r2SCAN meta-GGA gives monoclinic MgPt2Au8 (space group C2/m) a computed electronic band gap Eg with SOC included of 0.00 eV. HSE06 hybrid DFT gives orthorhombic Hf3Ru4Sn (space group Pmmm) a computed electronic band gap Eg with SOC included of 0.00 eV.